{"formula": "single Ir adatom at an Ni-substituted A-type step of Ir(111), with every second edge atom replaced by Ni", "xc": "transition-state theory on PBEsol", "remark": "the same calculation in r2SCAN+rVV10 missed its lab check on barriers; the adatom is metastable, as it's lower once it enters or rearranges the surface; the added element's arrangement is assumed", "k_terrace per path for hopping (T = 25 °C) [s⁻¹]": 1300, "k_terrace per path for hopping (T = 100 °C) [s⁻¹]": 97000, "k_terrace per path for hopping (T = 250 °C) [s⁻¹]": 1.4e+07, "k_terrace per path for hopping (T = 400 °C) [s⁻¹]": 2.2e+08}
{"formula": "Cu/Cu(111), single adatom at a B-type step with alternating Cu and Al edge atoms", "xc": "transition-state theory on RPBE with r²SCAN+rVV10's prefactor", "remark": "the same calculation in r2SCAN+rVV10 missed its lab check on barriers; the added element's arrangement is assumed; only a scale, as the barrier is under 3 kT", "k_terrace per path for hopping (T = 25 °C) [s⁻¹]": 1.6e+11, "k_terrace per path for hopping (T = 100 °C) [s⁻¹]": 2.6e+11, "k_terrace per path for hopping (T = 250 °C) [s⁻¹]": 4.7e+11, "k_terrace per path for hopping (T = 400 °C) [s⁻¹]": 6.5e+11}
{"formula": "a single Ru adatom at an A step (with a square microfacet), with Bi in every third site of its edge, of Ru(0001)", "xc": "transition-state theory on r²SCAN+rVV10 with PBEsol's prefactor", "remark": "this method missed its lab check on barriers; the adatom is metastable, as it's lower once it enters or rearranges the surface; functionals disagree on its spin; the slab's magnetism may be an artefact; the added element's arrangement is assumed", "k_terrace per path for hopping (T = 25 °C) [s⁻¹]": 6700, "k_terrace per path for hopping (T = 100 °C) [s⁻¹]": 370000, "k_terrace per path for hopping (T = 250 °C) [s⁻¹]": 3.6e+07, "k_terrace per path for hopping (T = 400 °C) [s⁻¹]": 4.5e+08}
{"formula": "lone Al adatom at an A-type step edge on the Al(111) surface", "xc": "transition-state theory on RPBE with r²SCAN+rVV10's prefactor", "remark": "the same calculation in r2SCAN+rVV10 missed its lab check on barriers; only a scale, as the barrier is under 3 kT", "k_terrace per path for hopping (T = 25 °C) [s⁻¹]": 1e+12, "k_terrace per path for hopping (T = 100 °C) [s⁻¹]": 1.2e+12, "k_terrace per path for hopping (T = 250 °C) [s⁻¹]": 1.5e+12, "k_terrace per path for hopping (T = 400 °C) [s⁻¹]": 1.7e+12}
{"formula": "single Ni adatom at a B-type step on Ni(111)", "xc": "transition-state theory on RPBE", "remark": "the same calculation in r2SCAN+rVV10 missed its lab check on barriers", "k_terrace per path for hopping (T = 25 °C) [s⁻¹]": 3.9e+10, "k_terrace per path for hopping (T = 100 °C) [s⁻¹]": 8.8e+10}
{"formula": "single Mo adatom at a close-packed Mo(110) step with Co occupying half of the edge sites in alternation", "xc": "transition-state theory on PBEsol", "remark": "the same calculation in r2SCAN+rVV10 missed its lab check on barriers; the added element's arrangement is assumed", "k_terrace per path for hopping (T = 25 °C) [s⁻¹]": 3.2, "k_terrace per path for hopping (T = 100 °C) [s⁻¹]": 750, "k_terrace per path for hopping (T = 250 °C) [s⁻¹]": 390000, "k_terrace per path for hopping (T = 400 °C) [s⁻¹]": 1.2e+07}